- ordered Sn0.4Ge0.6 in Cm, no. 8, point defect O_i^{0}, supercell size: 30 atoms: PBEsol largest host-atom relaxation distance 0.481 Å
- Pt2Se4Te2V in C2/m, no. 12, point defect Bi_Te, 1 out of 6: r2SCAN+D3(BJ) substitutional energy 0.31 eV
- AlC2O6Rb in R-3, no. 148, point defect Ge_Al, 1 out of 4: DD-RSH-CAM computed largest energy gap near the Fermi level 4.407 eV, computed ε(lowest unoccupied) − ε(highest occupied) 3.531 eV, net spin magnetization integrated over the cell 1 μB, largest local spin magnetic moment μ_spin 0.337 μB
- Ga2LaPd5Y in P4/mmm, no. 123, point defect Pb_Ga, 1 out of 8: optB88-vdW (remark: doubtful: it includes the strain energy of another functional's geometry) substitutional energy 1.56 eV
- Mo15Sb10Si2 in C2/m, no. 12, two widely spaced dopants: PET-OMat-S (machine-learned potential) pair binding energy (negative = bound) -0.085 eV
- Ge6Ta2W in C222, no. 21: PBEsol lowest zone-center optical phonon frequency (negative if imaginary) 91.01 cm^-1
- Y2Ni2Sn in P4/mbm: SevenNet-l3i5 (machine-learned potential) cell volume per atom 20.2 Å^3/atom
- CaZn3Ga in I4mm: PBEsol cell volume per atom 18.3 Å^3/atom
- NiPdSb4 in P21/c, no. 14: r2SCAN+rVV10 ΔEf -0.26 eV per atom
- ordered Hg0.5Zn0.5S in Pmc21, no. 26, (0 1 0) facet, thickness t = 13.8 Å: PBEsol electron affinity χ 4.67 eV
- Sr2Pt3AgAl4 in P-4m2, Ca substituting for Sr, 1 in 8: r2SCAN+SOC (remark: doubtful: it includes the strain energy of another functional's geometry) substitutional energy -0.12 eV
- Bi4Sc5Sn in I4/m, no. 87: MACE-MPA-0 (machine-learned potential) ΔEf -0.62 eV per atom
- NbNi4Rh in F-43m, no. 216, point defect Rh_Nb^{0}, 24-atom simulation cell, with respect to the elemental phases: r²SCAN E_f 1.89 eV
- Ru3Ta2 in I4/mmm, no. 139, (1 1 0) facet, thickness t = 6.7 Å: PBEsol electron work function 4.75 eV
- CoGePt in P3m1, no. 156, point defect V_Co^{0} (14-fold site), supercell size: 36 atoms: r²SCAN (remark: doubtful: it relaxed to a cell whose proportions differ from the given one's by over 8%) N(E) within ~0.4 eV of EF 0.490 states/eV per atom, degree of spin polarisation around EF -36.93 %, net spin magnetization integrated over the cell 13.74 μB, largest local spin magnetic moment μ_spin 1.811 μB
- Ba3Cu2O6 in I4/mmm, no. 139, (1 0 1) facet, thickness t = 11.5 Å: r²SCAN (remark: doubtful: it includes the strain energy of another functional's geometry) E_surf 0.72 J m-2
- NiSc3Zn2 in P4/mmm, no. 123: MACE-MPA-0 (machine-learned potential) VRH shear modulus G 44.97 GPa, polycrystalline Young's modulus (Hill) 113.1 GPa, c11 119.4 GPa, c12 52.89 GPa, c13 56.49 GPa, c33 129.8 GPa
- Co3V in P63/mmc, no. 194, (0001) facet, thickness t = 6.0 Å: r²SCAN (remark: doubtful) net spin moment 0.60 μB per atom
- IrTa in Pmma, no. 51, point defect Mo_Ir (site 2 of 2), 1 out of 12: SCAN+rVV10 (remark: doubtful: it includes the strain energy of another functional's geometry) substitutional energy 1.60 eV
- AgGaSr2 in P4/mmm, no. 123, (1 1 0) facet, thickness t = 13.5 Å: AM05 electron work function 1.88 eV
- BaLi2SSiTe3 in Cm, no. 8: PET-OMat-S (machine-learned potential) bulk modulus 26 GPa
- wurtzite indium arsenide in P63mc, no. 186, point defect Cu_In, 1 out of 18: PBEsol (remark: doubtful) substitutional energy 1.50 eV
- Zn5Se3Te2 in R3m, (11-20) surface, 8.2 Å film: HSEsol computed bandgap energy 2.56 eV
- CaCu2Ga2Sc in P-3m1, no. 164, (11-20) facet, thickness t = 6.4 Å: PET-OMAD-S (machine-learned potential) E_surf 1.36 J m-2
- PbSSeSn in R-3m, no. 166: PBEsol ΔEf -0.50 eV per atom
- Pt3Ni4 in Immm, (010) surface, 5.4 Å film: WC (remark: doubtful: it includes the strain energy of another functional's geometry) E_surf 2.71 J m-2
- ilmenite-type ZnSiO3 in R-3, Fe substituting for Si, 1 in 8: DD-RSH-CAM (remark: doubtful: the run may have ended in a false, metastable or unconverged electronic or spin state) computed largest energy gap near the Fermi level 4.339 eV, computed ε(lowest unoccupied) − ε(highest occupied) 4.339 eV, net spin magnetization integrated over the cell 2 μB, largest local spin magnetic moment μ_spin 2.741 μB
- Ag3Al5 in P2/m, no. 10, point defect V_Al^{0} (next to 5 Ag and 7 Al), supercell size: 32 atoms: HSE06 N(E) within ~0.4 eV of EF 0.285 states/eV per atom
- AuPtSn2Sr in P4/nmm, no. 129: r²SCAN ΔEf -0.75 eV per atom
- C4NbSi2Ti in P3m1, no. 156, point defect V_Nb^{0}, 32-atom simulation cell, with respect to the elemental phases: PET-MAD-S 1.6 (machine-learned potential) (remark: doubtful) E_f 4.93 eV
- Ag2La5Sb in I4/mcm, no. 140, point defect N_i^{0}, supercell size: 32 atoms: HSE06 N(E) within ~0.4 eV of EF 0.907 states/eV per atom
- O6Ta2V in P42/mnm, no. 136, (1 0 0) facet, thickness t = 9.5 Å: r2SCAN+rVV10 (remark: not the ground state) computed bandgap energy 0.40 eV